Compound  Symmetry  Functional  Lowest zone-center optical phonon frequency (negative if imaginary) [cm⁻¹]
Mg7InSn2  I4/mmm  PET-OMat-S (machine-learned potential)  54.32
MnFe₃  #139  MEAM (force field)  158.2
La₈PtAu₂  #12  PET-MAD-S 1.6 (machine-learned potential)  -34.77
RhGaSb  F-43m  PET-OMat-S (machine-learned potential)  134.8
CoNi₃Cu₂  #99  PBEsol  102.7
Ti2Pt3Zn  C2/m  PBEsol  61.21
ordered In₀.₈₇₅Ga₀.₁₂₅Se  #160  rVV10  38.88
In₂GaAlSe₆  #15  PBEsol  28.73
Ti₃VCo₄  #123  SevenNet-0 (machine-learned potential)  -30.65
Ca3Al2Ge4  C2/m  PET-OMat-S (machine-learned potential)  67.64
KPdH  #63  PBEsol  45.77
PbZnTe₂  #160  MACE-MPA-0+D3(BJ) (machine-learned potential)  26.01
Co₂Cu₅  #71  PET-OMat-S (machine-learned potential)  69.11
Ti₂TaBi  #123  PBEsol  102.1
BaCu₂Ga₅  #71  PET-OMat-S (machine-learned potential)  60.31
WCoPt₂  #139  EAM (force field)  102.6
V4WIr5  P4/mmm  PET-OMat-S (machine-learned potential)  49.45
SbAt3  R-3  rVV10  28.02
LaPtGa₃  #107  PBEsol  64.78
Tl₆SePo₂  #12  PET-MAD-S 1.6 (machine-learned potential)  12.43
MnFe₂CoNi₂  #99  MEAM (force field)  83.68
Zr₂AsN  #123  PET-OMat-S (machine-learned potential)  -126.4
TaW₄Mo  #164  EAM (force field)  130.4
CdSn5Se6  C2/m  PET-OMat-S (machine-learned potential)  -29.63
NbFeNi2  I4/mmm  PBEsol  189.4
BaCuSi  P4/nmm  PBEsol  40.39
Ti2CrRh  P4/mmm  PET-OMat-S (machine-learned potential)  157.3
BaSr₂Pd  #63  PBEsol  34.27
AuAg₄Sn  #38  MACE-MPA-0 (machine-learned potential)  43.30
TaPt₄  #87  EAM (force field)  80.11
Y₃NbRu₄  #123  PET-OMat-S (machine-learned potential)  52.29
Ta₂MoN₃  #189  PBEsol  175.4